Simulation summary

## rhombohedral lanthanum aluminate in R-3c, aluminum-site rhenium (ReAl), in the growth that favours it most, with chemical potentials relative to the elements of 0 eV for Re and -4.56 eV for Al
r2SCAN with HSE06 band edges results
remark: not checked against measurements
defect formation energy ΔHD,q (q = +4, EF = EV): -7.30 eV
defect formation energy ΔHD,q (q = +3, EF = EV): -5.84 eV
defect formation energy ΔHD,q (q = +2, EF = EV): -3.93 eV
defect formation energy ΔHD,q (q = +1, EF = EV): -1.58 eV
defect formation energy ΔHD,q (q = 0, EF = EV): 2.59 eV
defect formation energy ΔHD,q (q = -1, EF = EV): 7.19 eV

## the reaction SiBr2Cl* → SiBrCl* + Br* on Si/Ti-terminated C54-TiSi2(131) (axes a < b < c)
harmonic transition-state theory on optB88-vdW//rev-vdW-DF2 results
remark: the same calculation in rev-vdW-DF2 missed its lab check on barriers; the saddle is mainly another motion than the bond's breaking; further bonds break past the saddle
log10 k_fwd (s⁻¹) at 200 °C: 7.1
log10 k_fwd (s⁻¹) at 300 °C: 8.0
log10 k_fwd (s⁻¹) at 400 °C: 8.6
log10 of the reverse rate constant in s⁻¹ at 300 °C, per site at unit coverages: -1.9

## first intermediate in the aqueous cleavage of the Hf-O bond of HfF3-OSi(OH)3 (a cluster model of a silicate of Hf) by HCl, 3 further explicit waters, etchant at 1 mol/L, its parts already together, a path on which the metal first binds the new group; at this point: with the bond whole and a new group other than water on the metal
ωB97M-V/SMD//B3LYP-D4 results
Hf-O Wiberg bond order (bond to the leaving group): 0.69
IAO-derived charge of the hafnium center: 1.73 e
IAO partial charge of the leaving oxygen atom: -0.97 e
Wiberg bond index of the newly formed Hf–Cl bond: 0.70

## H_i defect in amorphous In-Mg oxide, cation ratio In:Mg = 5:1, charge -1, with H bonded to In at 1.90 Å, In at 1.97 Å, In at 2.29 Å, and 2.41 Å from the nearest O
r²SCAN results
remark: a learned potential made the glass; this method's wavenumbers just missed their lab check
highest H vibrational frequency in the harmonic approximation: 1426 cm-1
QB(H): -0.46 e

## RuTi in Pm-3m, La migration by the vacancy mechanism, on Ti's site, paired with a vacancy of Ti
PBEsol on r2SCAN geometries results
remark: not checked against measurements; an upper bound; activation energies built on it missed their lab check
Em (3D): 2.83 eV
energy of the highest solute–vacancy exchange transition state above the lowest-energy solute–vacancy pair: 0.78 eV

## As₂Se₃ (amorphous), one HF molecule, at one cell's bottleneck, centred 2.19 Å from the nearest atom of the undisturbed glass, closest contact H to Se 2.60 Å
transition-state theory on r2SCAN+rVV10 results
remark: not checked against measurements; a learned potential made the glass; may hold only below about 10^3 Pa; the gas only turns or shifts at the saddle; a lower path may be missing; uncertain by an order of magnitude or more; a real film may be far more permeable
log10 permeability coefficient (mol m⁻¹ s⁻¹ Pa⁻¹) for that cell at 25 °C, dilute gas: -15.3

## amorphous multicomponent oxide with In, Ga and Zn cations in a mole ratio of 5:1:3, O atom (bonded to 2 In and 1 Zn at 1.95 to 2.12 Å), defect-free, quenched sample 6
LAK on r2SCAN geometries results
remark: such values missed their lab check; a learned potential made the glass
C_Q(¹⁷O): 4.27 MHz

## CF₃CO(ads) on N-precovered Ir(111) with an N areal density of 3.9 × 10^14 cm⁻², 1.03 nm² cell
rev-vdW-DF2 results
remark: this method missed its lab check on clean surfaces
E_form using H₂O, CH₄, HF and H₂ gases as references: 3.98 eV
change in adsorption energy relative to the clean surface (positive = weaker binding): 0.34 eV

## the reaction SiH2Cl2* → SiHCl2* + H* on Si-terminated NbSi2(10-12) precovered with 9.1 Cl per nm², 1.53 nm² cell
harmonic transition-state theory on optB88-vdW//rev-vdW-DF2 results
remark: the same calculation in rev-vdW-DF2 missed its lab check on clean surfaces' barriers; the surface itself rearranges; the layer rearranges into a lower form than its reference; an adsorbed state may be short-lived; it may split as it lands; the layer has a lower arrangement that the search missed; counts from the reactant's rearranged layer; the top may be too high, as its layer is in a higher form than the reactant's; the search may have missed a lower arrangement of the layer; may include a further rebuilding of the surface; the barrier may be far too high, as the top wasn't joined to the reactant; no saddle, as the path falls straight to the products
log10 k_fwd (s⁻¹) at 200 °C: -5.1
log10 k_fwd (s⁻¹) at 300 °C: -2.4
log10 k_fwd (s⁻¹) at 400 °C: -0.5

## the reaction cyclo[C(O)CCH2CHCHCCHCH]* + O* → cyclo[C(O)CCHCHCHCCHCH]* + OH* on Rh(100)
optB88-vdW//rev-vdW-DF2 results
remark: not checked against measurements
energy change of the surface reaction, each species adsorbed on its own: -0.06 eV

## wurtzite GaN in P63mc, Li on Ga's site next to interstitial F, net spin 1 μB at charge 0 and 0 μB at charge -1
HSE results
remark: the same atoms are lower as another defect; such values missed their lab check
FWHM at 0 K of the luminescence from electron capture by a centre of charge 0: 0.44 eV

## a-Ga₂O₃, O atom (bonded to 4 Ga; to 3 Ga without the defect; 3.49 Å from the defect) at an O vacancy with one H 2.9 Å away (charge -1; as H on metal; the missing O was bonded to 3 Ga; the metals nearest to the vacant site are Ga at 1.3 Å, Ga at 1.6 Å, Ga at 2.6 Å, Ga at 3.5 Å and Ga at 3.5 Å)
LAK on r2SCAN geometries results
remark: such values missed their lab check; a learned potential made the glass; metals trap two of the electrons
C_Q(¹⁷O): 2.44 MHz

## tungsten in Im-3m, ordered alloy with Sc on 1 of 16 W sites, neutral W15Sc cell of symmetry Pm-3m, in tension along [100], other stresses relaxed
r²SCAN results
lateral strain normal to both the tensile axis and [010] at 1% elongation: -0.3 %
lateral strain normal to both the tensile axis and [010] at 2.5% elongation: -0.7 %
lateral strain normal to both the tensile axis and [010] at 5% elongation: -1.3 %
lateral strain normal to both the tensile axis and [010] at 7.5% elongation: -2.0 %
lateral strain normal to both the tensile axis and [010] at 10% elongation: -2.7 %
lateral strain normal to both the tensile axis and [010] at 12.5% elongation: -3.4 %

## gaseous Ru(CO)4(py), name: tetracarbonyl(pyridine)ruthenium
binary-encounter-Bethe (BEB) theory on Hartree-Fock orbitals with an ωB97M-V threshold results
remark: not checked against measurements
maximum total electron-impact ionization cross section: 26.7 Å²
electron kinetic energy at the ionisation cross-section peak (E_peak): 86 eV

## α-cristobalite SiO₂(101) slab terminated by 4.9 single Si–OH groups per nm² of surface, etch step (*NH)SiF2(CH3) + HF(g) → *NH2 + SiF3(CH3)(g) (HF breaking the last Si-N back bond), 1.63 nm² cell
transition-state theory on r2SCAN+rVV10 results
remark: this method missed its lab check on barriers
base-10 logarithm of the reaction rate in s⁻¹ per unoccupied site, starting from the gaseous reactant at 1 Torr and 25 °C: 0.9
base-10 logarithm of the reaction rate in s⁻¹ per unoccupied site, starting from the gaseous reactant at 1 Torr and 250 °C: 1.3
base-10 logarithm of the reaction rate in s⁻¹ per unoccupied site, starting from the gaseous reactant at 1 Torr and 600 °C: 1.5
log10 k (k in s⁻¹, reaction from the adsorbed state, 25 °C): 3.3
log10 k (k in s⁻¹, reaction from the adsorbed state, 250 °C): 7.0
log10 k (k in s⁻¹, reaction from the adsorbed state, 600 °C): 9.0

## Ge dangling bond bonded to two Si atoms and one Ge atom near the interface between SiO₂ and fully relaxed Si₀.₇₅Ge₀.₂₅(001), 1.4 Å into the Si0.75Ge0.25 from interface 1, total charge 0, reaction: Ge• + H2 → Ge-H + H
r2SCAN+rVV10 results
remark: one path at one site in one model; the same calculation in HSE06 missed its lab check
reaction energy from isolated reactants to isolated products: 1.56 eV